At the r2SCAN level, Ga12Al6Ge in R-3 shows an Al-site V_zz of 1.51 ×10²¹ V/m², an Al-site field-gradient asymmetry parameter of 0.52, a magnitude of C_Q(Al) of 5.36 MHz, a highest nuclear quadrupole resonance frequency of aluminum of 1.53 MHz, a Ge-site V_zz of 4.61 ×10²¹ V/m² and a Ge-site field-gradient asymmetry parameter of 0.00.